{"formula": "B2 rhodium aluminide(110) slab", "sg": "Pm3̄m, no. 221", "xc": "r2SCAN meta-GGA", "remark": "on (110), nearest to Rh", "dissociation barrier of adsorbed H₂ (r2SCAN) [eV]": 0.01, "r²SCAN transition state energy for dissociative chemisorption of H₂ [eV]": -0.56, "r²SCAN co-adsorption energy of adjacent H₂ fragments [eV]": -0.93}
{"formula": "Ir₂B₂O", "sg": "I4/mmm, no. 139", "xc": "GGA-PBE", "formation energy per atom [eV atom⁻¹]": -0.6}
{"formula": "potassium lithium thallium chloride (K₂LiTlCl₆)", "sg": "Fm3̄m, no. 225", "case": "(110) slab", "xc": "r2SCAN+rVV10", "ionization potential (semilocal DFT) [eV]": 7.74, "electron affinity (semilocal DFT) [eV]": 5.60}
{"formula": "Lu₃SbS₆", "sg": "R3, no. 146", "xc": "r2SCAN+rVV10", "formation energy per atom [eV atom⁻¹]": -1.8}